{"compound": "Ga8Te3SeS4", "system": "2D form", "method": "HSE06", "remark": "doubtful: it includes the strain energy of another functional's geometry", "E_mix (reference: Ga2SeS and Ga2TeS sheets of the same type) [meV atom⁻¹]": 0.371}
{"compound": "Ga8TeSe3S4", "system": "2D form", "method": "LDA", "remark": "doubtful: the cell and its end members may not have kept one structure", "E_mix (reference: Ga2SeS and Ga2TeS sheets of the same type) [meV atom⁻¹]": -0.551}
{"compound": "Ga4TeSeS2", "system": "sheet", "method": "HSE06", "remark": "doubtful: it includes the strain energy of another functional's geometry", "E_mix (reference: Ga2SeS and Ga2TeS sheets of the same type) [meV atom⁻¹]": -0.100}